Calculated properties

Compound  Symmetry  System  Functional  Remark  Maximum stable charge state, q_max [e]
ordered AlSb0.5As0.5  P-4m2, no. 115  Ag-for-Al substitution, ordered alloy  r2SCAN+rVV10 with HSE06 band edges  a further charge may be stable  0.00